Calculated properties

When the Mn + Xe system (two neutral atoms in free space) (lowest electronic state found, head-on collision, vs. center-of-mass energy) is calculated with scalar-relativistic Hartree-Fock (remark: not checked against measurements), the r_min at 1 eV is 2.847 Å, the r_min at 3 eV is 2.321 Å, the r_min at 10 eV is 1.859 Å, the r_min at 30 eV is 1.496 Å, the r_min at 100 eV is 1.151 Å and the r_min at 300 eV is 0.881 Å.

When an isolated pair of neutral Sn and Cs atoms (lowest electronic state found, head-on collision, by centre-of-mass energy) is calculated with scalar-relativistic CCSD(T) (remark: not checked against measurements), the r_min at 1000 eV is 0.746 Å and the r_min at 3000 eV is 0.535 Å.

We ran scalar-relativistic MP2 on an isolated pair of neutral Fe and Sr atoms (lowest electronic state found, head-on collision, by centre-of-mass energy) (remark: not checked against measurements; far from CCSD(T), as second order isn't enough) and found that its r_min at 10 eV is 1.392 Å and its r_min at 30 eV is 1.228 Å.

We ran scalar-relativistic PBE0 on an isolated pair of neutral Lu and Os atoms (lowest electronic state found, head-on collision, by centre-of-mass energy) (remark: not checked against measurements) and found that its r_min at 300 eV is 0.972 Å, its r_min at 1000 eV is 0.753 Å and its r_min at 3000 eV is 0.575 Å.

When the K + Fe system (two neutral atoms in free space) (lowest electronic state found, head-on collision, vs. center-of-mass energy) is calculated with scalar-relativistic ωB97M-V (remark: not checked against measurements), the r_min at 1 eV is 2.066 Å, the r_min at 3 eV is 1.782 Å, the r_min at 10 eV is 1.455 Å, the r_min at 30 eV is 1.189 Å, the r_min at 100 eV is 0.908 Å and the r_min at 300 eV is 0.694 Å.

We ran scalar-relativistic r2SCAN on an isolated pair of neutral As and Mo atoms (lowest electronic state found, head-on collision, by centre-of-mass energy) (remark: not checked against measurements) and found that its r_min at 1000 eV is 0.621 Å and its r_min at 3000 eV is 0.4466 Å.

When the O + Cl system (two neutral atoms in free space) (lowest electronic state found, head-on collision, vs. center-of-mass energy) is calculated with scalar-relativistic MP2 (remark: not checked against measurements), the r_min at 1 eV is 1.222 Å, the r_min at 3 eV is 1.172 Å, the r_min at 10 eV is 1.066 Å, the r_min at 30 eV is 0.925 Å, the r_min at 100 eV is 0.739 Å and the r_min at 300 eV is 0.543 Å.

When the Zr + Cs system (two neutral atoms in free space) (lowest electronic state found, head-on collision, vs. center-of-mass energy) is calculated with scalar-relativistic LDA (remark: not checked against measurements), the r_min at 1 eV is 2.246 Å, the r_min at 3 eV is 2.092 Å, the r_min at 10 eV is 1.852 Å, the r_min at 30 eV is 1.584 Å, the r_min at 100 eV is 1.265 Å and the r_min at 300 eV is 0.975 Å.

We ran scalar-relativistic Hartree-Fock on the Rb + Xe system (two neutral atoms in free space) (lowest electronic state found, head-on collision, vs. center-of-mass energy) (remark: not checked against measurements) and found that its r_min at 1 eV is 2.936 Å, its r_min at 3 eV is 2.541 Å, its r_min at 10 eV is 2.116 Å, its r_min at 30 eV is 1.721 Å, its r_min at 100 eV is 1.301 Å and its r_min at 300 eV is 0.976 Å.

When the He + Ga system (two neutral atoms in free space) (lowest electronic state found, head-on collision, vs. center-of-mass energy) is calculated with scalar-relativistic Hartree-Fock (remark: not checked against measurements), the r_min at 1 eV is 1.793 Å, the r_min at 3 eV is 1.408 Å, the r_min at 10 eV is 1.073 Å, the r_min at 30 eV is 0.823 Å, the r_min at 100 eV is 0.570 Å and the r_min at 300 eV is 0.3743 Å.

We ran scalar-relativistic MP2 on the Kr + Au system (two neutral atoms in free space) (lowest electronic state found, head-on collision, vs. center-of-mass energy) (remark: not checked against measurements) and found that its r_min at 1000 eV is 0.707 Å and its r_min at 3000 eV is 0.517 Å.

We ran scalar-relativistic ωB97M-V on the Ar + Lu system (two neutral atoms in free space) (lowest electronic state found, head-on collision, vs. center-of-mass energy) (remark: not checked against measurements) and found that its r_min at 1000 eV is 0.589 Å and its r_min at 3000 eV is 0.419 Å.

When the F + Cd system (two neutral atoms in free space) (lowest electronic state found, head-on collision, vs. center-of-mass energy) is calculated with scalar-relativistic r2SCAN (remark: not checked against measurements), the r_min at 1 eV is 1.545 Å, the r_min at 3 eV is 1.480 Å, the r_min at 10 eV is 1.343 Å, the r_min at 30 eV is 1.161 Å, the r_min at 100 eV is 0.912 Å and the r_min at 300 eV is 0.687 Å.

When the H + Mo system (two neutral atoms in free space) (lowest electronic state found, head-on collision, vs. center-of-mass energy) is calculated with scalar-relativistic r2SCAN (remark: not checked against measurements), the r_min at 1000 eV is 0.185 Å and the r_min at 3000 eV is 0.0986 Å.

When an isolated pair of neutral Tc and Tl atoms (lowest electronic state found, head-on collision, by centre-of-mass energy) is calculated with scalar-relativistic LDA (remark: not checked against measurements), the r_min at 300 eV is 0.985 Å, the r_min at 1000 eV is 0.743 Å and the r_min at 3000 eV is 0.544 Å.

We ran scalar-relativistic PBE0 on an isolated pair of neutral Sb and Bi atoms (lowest electronic state found, head-on collision, by centre-of-mass energy) (remark: not checked against measurements) and found that its r_min at 300 eV is 1.050 Å, its r_min at 1000 eV is 0.787 Å and its r_min at 3000 eV is 0.576 Å.

When the Co + Tl system (two neutral atoms in free space) (lowest electronic state found, head-on collision, vs. center-of-mass energy) is calculated with scalar-relativistic ωB97M-V (remark: not checked against measurements), the r_min at 300 eV is 0.892 Å, the r_min at 1000 eV is 0.661 Å and the r_min at 3000 eV is 0.4838 Å.

We ran scalar-relativistic MP2 on the Mg + As system (two neutral atoms in free space) (lowest electronic state found, head-on collision, vs. center-of-mass energy) (remark: not checked against measurements) and found that its r_min at 1000 eV is 0.4617 Å and its r_min at 3000 eV is 0.3054 Å.

When the W + Tl system (two neutral atoms in free space) (lowest electronic state found, head-on collision, vs. center-of-mass energy) is calculated with scalar-relativistic MP2 (remark: not checked against measurements; lacks spin-orbit coupling, which matters here), the r_min at 100 eV is 1.280 Å.

When the H + Sb system (two neutral atoms in free space) (lowest electronic state found, head-on collision, vs. center-of-mass energy) is calculated with scalar-relativistic Hartree-Fock (remark: not checked against measurements), the r_min at 1 eV is 1.279 Å, the r_min at 3 eV is 1.184 Å, the r_min at 10 eV is 1.007 Å, the r_min at 30 eV is 0.788 Å, the r_min at 100 eV is 0.536 Å and the r_min at 300 eV is 0.358 Å.

When the Ti + Ni system (two neutral atoms in free space) (lowest electronic state found, head-on collision, vs. center-of-mass energy) is calculated with scalar-relativistic LDA (remark: not checked against measurements), the r_min at 1 eV is 1.421 Å, the r_min at 3 eV is 1.370 Å, the r_min at 10 eV is 1.260 Å, the r_min at 30 eV is 1.108 Å, the r_min at 100 eV is 0.897 Å and the r_min at 300 eV is 0.697 Å.

We ran scalar-relativistic PBE0 on an isolated pair of neutral Rh and Pd atoms (lowest electronic state found, head-on collision, by centre-of-mass energy) (remark: not checked against measurements) and found that its r_min at 1 eV is 1.899 Å, its r_min at 3 eV is 1.797 Å, its r_min at 10 eV is 1.619 Å, its r_min at 30 eV is 1.406 Å, its r_min at 100 eV is 1.150 Å and its r_min at 300 eV is 0.919 Å.

When the Tc + Cs system (two neutral atoms in free space) (lowest electronic state found, head-on collision, vs. center-of-mass energy) is calculated with scalar-relativistic CCSD(T) (remark: not checked against measurements), the r_min at 1000 eV is 0.717 Å and the r_min at 3000 eV is 0.516 Å.

When an isolated pair of neutral S and Sn atoms (lowest electronic state found, head-on collision, by centre-of-mass energy) is calculated with scalar-relativistic MP2 (remark: not checked against measurements), the r_min at 1000 eV is 0.572 Å and the r_min at 3000 eV is 0.3862 Å.